Within PBE+D3(BJ), a 2D slab of skippenite (Bi2Se2Te) (space group R-3m, No. 166) (1 layer) is found to have a cleavage energy Ecl of 0.42 J/m².
Within DFT (LDA), a sheet of PbSnO2 (space group P4mm) (3 layers) is found to have a cleavage energy Ecl of 0.85 J/m².
A 2D slab of indium(II) selenide (space group R3m, No. 160) (2 layers) was studied in DFT (LDA), where its cleavage energy Ecl equals 0.17 J/m².
Within PBEsol+D3, a sheet of ZnGeBr6 (space group R3) (2 layers) is found to have a cleavage energy Ecl of 0.28 J/m².
Within r2SCAN+D3(BJ), a 2D slab of AgP2SbSe6 (space group C2, No. 5) (1 layer) is found to have a cleavage energy Ecl of 0.28 J/m².
Within PET-OMat-S+D3(BJ) (machine-learned potential), a 2D slab of ordered W0.5Mo0.5S1.5Se0.5 (space group Pm, No. 6) (2 layers) is found to have a cleavage energy Ecl of 0.54 J/m².
A 2D slab of ordered Zr0.5Ti0.5Te2 (space group P2/m, No. 10) (2 layers) was studied in DFT (LDA), where its cleavage energy Ecl equals 0.32 J/m².
A 2D slab of ordered Sb2S0.5SeTe1.5 (space group Cm, No. 8) (1 layer) was studied in PBE+D3(BJ), where its cleavage energy Ecl equals 0.44 J/m².